the reaction RhCp(CO)* → Rh(Cp)* + CO* on Rh(211) was studied in harmonic transition-state theory on optB88-vdW//rev-vdW-DF2 (remark: the same calculation in rev-vdW-DF2 missed its lab check on barriers), where its log10 of the forward rate constant in s⁻¹ (200 °C) equals 9.3, its log10 of the forward rate constant in s⁻¹ (300 °C) equals 9.9, its log10 of the forward rate constant in s⁻¹ (400 °C) equals 10.4 and its log10 of the backward rate constant in s⁻¹ (300 °C, per site at unit coverages) equals 8.3.